Simulation summary

r2SCAN+rVV10 run on LiCdSb (space group Pnma) finished: m*_DOS,e = 0.35 m₀, smallest principal value of the conduction-band effective mass tensor = 0.09 m₀, heaviest principal electron mass = 3.10 m₀, CB to CB+1 separation ΔE at the CBM k-point = 0.62 eV, hole DOS mass = 0.66 m₀, smallest principal effective mass of holes = 0.21 m₀
r²SCAN run on Ca2NiHg (space group Fm-3m) finished: ΔEf = -0.18 eV/atom
r2SCAN+rVV10 run on Al2SbP (space group I-42d) finished: volumetric mass density = 3.52 g cm⁻³, E_coh = 3.90 eV/atom
r²SCAN run on Sn3SeS2 (space group P213) finished: volumetric mass density = 4.92 g cm⁻³, energy above the convex hull of competing phases = 41 meV/atom, E_coh = 3.47 eV/atom